compound & symmetry & case & functional & remark & ²⁹Si isotropic hf coupling (Axx + Ayy + Azz)/3 [MHz] & ²⁹Si anisotropic HFCC A_aniso (A∥ = A_iso + 2A_aniso) [MHz] \\
\hline
diamond cubic Si & Fd-3m & Zn on Si's site next to interstitial Co, charge 0, spin 1/2, about Cs symmetry, nucleus: Si with 4 Si at 2.36 to 2.39 Å and 1 Co at 2.81 Å, 2.81 Å from the atom with the most spin, mean of 2 alike & DD-PBE0 on HSE06 geometries & the ground state is unsure; may be spin-contaminated; the isotropic part lacks core polarization & -23.0 & 2.23 \\